With ωB97M-V/SMD//B3LYP-D4 with 12 explicit outer waters, we obtain for the aqueous half-reaction [WOF5(OH)]²⁻ + H⁺ + e⁻ ⇌ [WOF5]²⁻ + H2O (remark: the method's mean absolute error on like measurements is 0.19 V) a standard reduction potential vs SHE of 0.37 V.
Calculations on the reaction CH3C(CH3)NCCH2* → CH3CCH3* + CH2CN* on Ni/Si-terminated NiSi(010) (axes b < a < c) with RPBE//rev-vdW-DF2 (remark: not checked against measurements) yield a reaction energy (each species adsorbed separately) of -0.14 eV.
Calculations on gaseous TeCl(NEt2) (name: chloro(diethylamido)tellurium) with r²SCAN-D4//ωB97X-D3(BJ) (remark: not checked against measurements) yield a vertical ionization energy of 7.87 eV, a vertical electron affinity of 0.27 eV, an adiabatic electron affinity of 1.62 eV and an anion vertical detachment energy of 2.64 eV.
Calculations on a surface N atom (bonded to 2 H and Al, and to Si of the adsorbate; donating an H bond to N; 0.2 Å above the adsorbate-free surface's top heavy atom; one of 2 alike) beside intact adsorbed SiH2Cl2 on AlN(10-10) slab with each top Al terminated by a single NH2 and each top N by a single H (coverage = 1.08/nm2) with HSE06 ΔSCF on r²SCAN+rVV10 geometries (remark: its lab check passed, but had no case like this; partly dissociated, with a bond stretched by over 18%) yield a core-level N 1s binding energy (from the vacuum level of the adsorbate-free surface, calibrated to one measured line) of 403.04 eV and a core-level N 1s binding-energy shift (relative to the substrate's own line) of 2.10 eV.
With HSE06 (relaxed in HSE06), we obtain for Cl on O's site in amorphous Ga-Zn oxide (Ga:Zn = 1:5) (at an O site originally bonded to Zn at 1.82 Å, Zn at 2.05 Å, Zn at 2.12 Å, Zn at 2.18 Å) (remark: a learned potential made the glass; not checked against measurements; one site in one model; includes a lasting rearrangement of the glass) a reaction energy of filling the O vacancy (negative if favourable) (from ½Cl2, charge 0 when empty and +1 when filled, Fermi level at the conduction band minimum) of -2.74 eV and a reaction energy of filling the O vacancy (negative if favourable) (from ½Cl2, charge +2 when empty and +1 when filled, Fermi level at the conduction band minimum) of -3.28 eV.
Calculations on Ru(EtCp)(dmpd) adsorbed on Ru(0001) precovered with 7.5 CO per nm² (1.59 nm² cell, dmpd: 2,4-dimethylpentadienyl) with r²SCAN+rVV10//rev-vdW-DF2 (remark: the same calculation in rev-vdW-DF2 missed its lab check on clean surfaces) yield an adsorption energy (negative if bound) of -2.26 eV and a change in adsorption energy from the clean surface (positive if weaker) of -0.33 eV.
Calculations on gaseous CoCp(CO)(PH3) (name: carbonyl(cyclopentadienyl)(phosphine)cobalt) with G0W0@ωB97X-D3(BJ)//ωB97X-D3(BJ) (remark: not checked against measurements) yield a binding energy of occupied level 7 (counted from the highest, with levels of like energy grouped) of 11.4 eV, a binding energy of occupied level 8 (counted from the highest, with levels of like energy grouped) of 13.0 eV, a binding energy of occupied level 9 (counted from the highest, with levels of like energy grouped) of 13.8 eV, a binding energy of occupied level 10 (counted from the highest, with levels of like energy grouped) of 14.0 eV, a binding energy of occupied level 11 (counted from the highest, with levels of like energy grouped) of 14.1 eV and a binding energy of occupied level 12 (counted from the highest, with levels of like energy grouped) of 14.8 eV.
Calculations on a free-standing [110] NW (diameter 0.77 nm) of AuAl2 [Fm-3m, no. 225] (11 atoms/cell, cell formula Al7Au4, 300 K, I ∥ wire axis) with RPBE on rescaled r²SCAN geometries (remark: not checked against measurements) yield a ballistic conductance (Fermi level shifted by -0.2 eV) of 4.03 G₀, a ballistic conductance (Fermi level shifted by -0.1 eV) of 5.01 G₀, a ballistic conductance (Fermi level shifted by +0.1 eV) of 4.92 G₀ and a ballistic conductance (Fermi level shifted by +0.2 eV) of 6.89 G₀.
Calculations on the N–Ti complex (N_O–Ti_Hf) in ordered Hf0.5Zr0.5O2 [Pc, no. 7] (polar orthorhombic phase, Hf and Zr in alternate (001) planes, charge 0, spin 1/2, on the O site with 2 Hf and 1 Zr at a mean 2.11 Å, about C1 symmetry, nucleus: O with 1 Hf at 2.10 Å, 2 Zr at 2.10 to 2.23 Å and 1 Ti at 2.32 Å, 2.69 Å from the atom with the most spin) with r²SCAN on HSE06 geometries (remark: this charge is never the stable one; in a test radical the isotropic part was over 25% off the all-electron value) yield an isotropic ¹⁷O hyperfine coupling a of -20.5 MHz and an axial ¹⁷O hyperfine coupling b (A∥ = a + 2b) of -6.58 MHz.
With HSE, we obtain for the Ca–Li complex (Ca_Ga–Li_i) in monoclinic Ga2O3 (charge +1, spin 1/2, on the Ga site with 6 O at a mean 2.00 Å, about C1 symmetry, nucleus: O with 2 Ga at 1.91 to 2.07 Å and 1 Ca at 2.31 Å, with the most spin) an isotropic ¹⁷O hyperfine coupling a of -56.1 MHz, an axial ¹⁷O hyperfine coupling b (A∥ = a + 2b) of -127 MHz, a quadrupole coupling eQVzz/h of ¹⁷O of -14.2 MHz, a field-gradient asymmetry η of 0.56, a net spin on the atom (in its Voronoi cell) of 0.852 electrons and a net s spin on the atom (in its PAW sphere) of 0.013 electrons.
Calculations on Ni_1 on Mo(100) with RPBE (remark: the same calculation in r2SCAN+rVV10 missed its lab check on metal adatoms) yield an adsorption energy from the free atom (negative if bound) of -4.363 eV.
Calculations on the decomposition of HCOOH* into COOH* and H* over Rh(211) with MeCp preadsorbed at 1.7 × 10¹⁴ cm⁻² (surface cell area 1.78 nm²) with harmonic transition-state theory on RPBE//rev-vdW-DF2 (remark: the layer has a lower arrangement that the search missed; any barrier to entering the layer is left out; no saddle, as the path falls straight to the products) yield a log10 of the reaction probability per collision from the gas (300 °C, if the layer doesn't block it) of -2.2.
With LDA, we obtain for wurtzite ZnO alloyed with Li and Sc at 16.7% and 16.7% of the cation sites, respectively (zero pressure, single Zn32Li8Sc8O48 SQS realization, lowest switching path found with all atoms free to move independently, 48 f.u.) (remark: not checked against measurements) a switching barrier of 24.7 meV per formula unit.
With HSE, we obtain for interstitial O atom in the vicinity of the a-Al2O3/a-InGaZnO4 interface (distance to interface 1 = 4.4 Å, in a-InGaZnO4, CN(O) = 2 at q = +2, CN(Ga) = 2 and CN(Zn) = 1 at q = -2) (remark: one site in one model; a metastable level; includes a wider rearrangement of the stack; the defect moves or rebonds away from this site; not converged with the cell's size; this method missed its lab check) a transition level above valence band of amorphous InGaZnO4 (-1/-2) of 1.52 eV, a transition level below conduction band of amorphous InGaZnO4 (-1/-2) of 1.11 eV, a transition level above valence band of amorphous Al2O3 (-1/-2) of 1.10 eV and a transition level below conduction band of amorphous Al2O3 (-1/-2) of 4.33 eV.
With RPBE on rescaled r²SCAN geometries, we obtain for C trapped at a vacancy in Ag [Fm-3m] (vacancies in equilibrium, under 1 bar each of CH4 and H2, if no compound forms) (remark: not checked against measurements; a site further from the vacancy may bind it more) a log10 of the solubility in C atoms per host atom (100 °C) of -69.1, a log10 of the solubility in C atoms per host atom (400 °C) of -35.4 and a log10 of the solubility in C atoms per host atom (800 °C) of -19.6.
Calculations on the Ga–Ga complex (Ga_Si–Ga_Si) in zincblende Si0.5Ge0.5 (an ordered alloy, charge -1, spin 1/2, about C2v symmetry, nucleus: Ge with 3 Si at 2.39 to 2.40 Å and 1 Ga at 2.45 Å, 3.92 Å from the atom with the most spin, mean of 2 alike) with DD-PBE0 on HSE06 geometries (remark: the cell is far too small for this state) yield a net spin on the atom (in its Voronoi cell) of 0.046 electrons.
With HSE, we obtain for the O–H complex (O_P–H_i) in GaP (charge +1, spin 1/2, about Cs symmetry, nucleus: P with 4 Ga at 2.33 to 2.36 Å, 2.33 Å from the atom with the most spin, mean of 2 alike) (remark: this charge is never the stable one; the isotropic part lacks core polarization) a principal ³¹P hyperfine value (smallest in size) of 29.7 MHz, a principal ³¹P hyperfine value (middle in size) of 33.1 MHz and a principal ³¹P hyperfine value (largest in size) of 77.0 MHz.
Calculations on a surface In atom (bonded to 5 O; 1.5 Å below the adsorbate-free surface's top heavy atom) beside the adsorbed product of the step O-Sn(NMe2)3* + H2O → O-Sn(NMe2)2(OH)* + HNMe2 (earlier: Sn(NMe2)4 binds at O-H and loses NMe2 as HNMe2) on hydroxylated bixbyite In2O3(111) surface with 3.4 bridging OH groups per nm² (coverage = 0.56/nm2) with HSE06 ΔSCF on r²SCAN+rVV10 geometries (remark: its lab check passed, but had no case like this; its calibration, in a metal, may not carry over; the product may have lower forms) yield a core-level In 3d5/2 binding energy (from the vacuum level of the adsorbate-free surface, calibrated to one measured line) of 448.73 eV.
With DD-RSH-CAM, we obtain for a Br substitutional on Te in CdTe (remark: this method missed its lab check) a highest stable charge of 1 e and a lowest stable charge of 0.00 e.
With a mean-field microkinetic model on rev-vdW-DF2 (worse than guessing on published processes), we obtain for thermal ALD of RuAl on Al/Ru-terminated RuAl(110) from Ru(tmm)(CO)3, then AlH3(N(CH3)3) (doses: 10 Pa for 2 s then 100 Pa for 10 s, with 5 s purges, tmm: trimethylenemethane) (remark: this model missed its lab check; the model has no sink for the precursor's carbon, so any that stays limits growth; the cycles deposit an excess of the co-reactant's metal, off the film's composition, with solid C favoured; the amount may depend on the film's assumed reach; the co-reactant alone keeps depositing its own metal) a net Al growth per cycle (300 °C) of 1.2e+07 atoms/nm², a net Ru growth per cycle (300 °C) of 2.8 atoms/nm², a net Al growth per cycle (400 °C) of 1.1e+07 atoms/nm² and a net Ru growth per cycle (400 °C) of 2.9 atoms/nm².
Calculations on the reaction Hf-O + CH3OH → Hf-OCH3 + H-O of one molecule with one Hf-O bond in amorphous-phase HfSiO4 (final state, r(Hf–O) = 1.87 Å before reaction, one bond chosen for a low product energy, attacked HfO_6, leaving OHf_2, angle to the bond 149°) with r²SCAN+rVV10 (remark: a learned potential made the glass; other bonds change too; the attacked bond doesn't fully break) yield a distance from the attacked Hf to the leaving O of 2.10 Å, a distance from the attacked Hf to the molecule's O of 1.99 Å, a distance from the molecule's O to the transferred H of 3.54 Å and a distance from the leaving O to the transferred H of 0.97 Å.
Calculations on the first intermediate in the aqueous cleavage of the Ti-N bond of Ti(NH2)3-NHTi(NH2)3 (a cluster model of a nitrogen-rich nitride of Ti) by HO2⁻ (keeping its O-O bond) (3 further explicit waters, etchant at 1 mol/L, a path on which the metal first binds the new group; at this point: with the bond whole and a new group other than water on the metal) with B3LYP-D4/C-PCM yield a Ti-N distance (bond to the leaving group) of 2.136 Å.
With LAK on r²SCAN geometries, we obtain for an O atom (bonded to 3 In; to 3 In and 1 Zn without the defect; 3.38 Å from the defect) at an O vacancy with one H 2.9 Å away (charge -1; as H on metal; the missing O was bonded to 2 In and 2 Ga; the metals nearest to the vacant site are Zn at 0.9 Å, In at 2.2 Å, In at 2.4 Å, Ga at 2.6 Å and Zn at 3.4 Å) in amorphous 2:3:1 indium-gallium-zinc oxide (remark: such values missed their lab check; a learned potential made the glass; metals trap two of the electrons, and in HSE06 such forms are almost never as stable as charge +1) a quadrupole coupling C_Q of ¹⁷O of 5.47 MHz.
Calculations on antipolar orthorhombic (Pbca) HfO2 with Ba on 6.25% of the cation sites and W on 6.25% of the cation sites (stress-free, one quasi-random Hf28Ba2W2O64 cell) with r²SCAN (remark: not checked against measurements) yield a theoretical band gap (counting any defect levels) of 2.33 eV.